Computed values

- monoclinic CaLi4N6Si2Sr2 in C2/m, #12: HSEsol calculated energy band gap 3.33 eV
- Ni3GeSb in Pnma: r2SCAN V/N 13.8 Å3/atom
- tetragonal Nb5Pb2Te2 in I4/mmm, #139: r2SCAN+rVV10 V/N 23.4 Å3/atom
- orthorhombic MgN4Ta2 in Cmcm, #63, (1 3 0) slab: r2SCAN surface energy 1.49 J/m2
- CsRbAgTeBr in Cmc21: r2SCAN+rVV10 V/N 39.0 Å3/atom
- monoclinic NdO4Ta in P21, #4: r2SCAN formation energy -3.47 eV per atom
- monoclinic ordered Sn0.5Ge0.5O2 in P21/c, #14: r2SCAN V/N 10.6 Å3/atom
- hexagonal Al2InSb3 in P63mc, #186: r2SCAN+rVV10 formation energy -0.21 eV per atom